Calculated properties

Q: What does ωB97M-V//ωB97X-D3(BJ) give for gaseous NbF4(OiPr) (name: tetrafluoro(isopropoxo)niobium) (remark: not checked against measurements; the ion is at best metastable)?
A: The adiabatic ionization energy is 10.15 eV.

Q: What does ωB97M-V//ωB97X-D3(BJ) give for gaseous LaH(OEt) (name: ethoxohydridolanthanum) (remark: not checked against measurements)?
A: The adiabatic ionization energy is 5.00 eV.

Task: estimate the PBE0-D3(BJ)//ωB97X-D3(BJ) result for gaseous SbMe2(NiPr2) (name: (diisopropylamido)dimethylantimony) (remark: not checked against measurements; the ion is at best metastable).
Answer: adiabatic ionization energy 6.82 eV, adiabatic electron affinity -0.56 eV and anion vertical detachment energy 0.92 eV

Q: What does ωB97M-V//ωB97X-D3(BJ) give for gaseous Sn(allyl)Cl3 (name: (allyl)trichlorotin) (remark: not checked against measurements)?
A: The adiabatic ionization energy is 9.03 eV.

Task: estimate the CCSD(T)//ωB97X-D3(BJ) result for gaseous FeI(CO)3 (name: tricarbonyliodoiron) (remark: not checked against measurements; a large triples correction; a ground state's spin is unsure).
Answer: adiabatic ionization energy 7.91 eV

Task: estimate the B2GP-PLYP-D3(BJ)//ωB97X-D3(BJ) result for gaseous Ni(dmae)2 (name: bis(2-dimethylaminoethoxo)nickel) (remark: not checked against measurements).
Answer: adiabatic ionization energy 6.31 eV, adiabatic electron affinity 0.46 eV and anion vertical detachment energy 0.98 eV

Q: What does B2GP-PLYP-D3(BJ)//ωB97X-D3(BJ) give for gaseous Co(EtCp)(OH) (name: (ethylcyclopentadienyl)(hydroxo)cobalt) (remark: not checked against measurements; a ground state's spin is unsure)?
A: The adiabatic ionization energy is 6.72 eV.

Task: estimate the ωB97M-V//ωB97X-D3(BJ) result for gaseous CoCp(CO)(CNMe) (name: carbonyl(cyclopentadienyl)(methyl isocyanide)cobalt) (remark: not checked against measurements; the double hybrid and the other functionals disagree).
Answer: adiabatic ionization energy 5.90 eV

Q: What does B2GP-PLYP-D3(BJ)//ωB97X-D3(BJ) give for gaseous WCl5(NHtBu) (name: (tert-butylamido)pentachlorotungsten) (remark: not checked against measurements; the ion is at best metastable)?
A: The adiabatic ionization energy is 8.84 eV.

Q: What does ωB97M-V//ωB97X-D3(BJ) give for gaseous SbCl2(NiPr2) (name: dichloro(diisopropylamido)antimony) (remark: not checked against measurements; the ion is at best metastable)?
A: The adiabatic ionization energy is 7.77 eV.

Task: estimate the r2SCAN-D4//ωB97X-D3(BJ) result for gaseous MoF5(SMe) (name: pentafluoro(methanethiolato)molybdenum) (remark: not checked against measurements; the ion is at best metastable).
Answer: adiabatic ionization energy 9.50 eV

Task: estimate the PBE0-D3(BJ)//ωB97X-D3(BJ) result for gaseous WCl5(NEt2) (name: pentachloro(diethylamido)tungsten) (remark: not checked against measurements; the ion is at best metastable).
Answer: adiabatic ionization energy 8.46 eV

Q: What does ωB97M-V//ωB97X-D3(BJ) give for gaseous P(iPr)2 (name: diisopropylphosphorus) (remark: not checked against measurements)?
A: The adiabatic ionization energy is 7.03 eV.

Task: estimate the ωB97M-V//ωB97X-D3(BJ) result for gaseous VHEt2 (name: diethylhydridovanadium) (remark: not checked against measurements; a ground state's spin is unsure).
Answer: adiabatic ionization energy (the cation is rearranged) 6.58 eV